Calculated properties

According to r2SCAN meta-GGA, monoclinic AlTaP2O12S (Cc, #9) has an E(VB) − E(VB−1) of 0.16 eV. According to r2SCAN meta-GGA, orthorhombic RuLa3Ge2 (Pnma, #62) has a heat of formation of -0.8 eV atom⁻¹. According to r2SCAN meta-GGA, rhombohedral ordered ZrSb0.5As0.5 (R3m, #160) has a mean Bader basin volume V_Bader of Zr of 15.7 Å³, a mean Bader basin volume V_Bader of Sb of 32.1 Å³ and a mean Bader basin volume V_Bader of As of 26.1 Å³. At the r2SCAN+rVV10 level, La5PdTe2 (Pbam) shows a net magnetization of 0.0 Bohr magnetons per atom.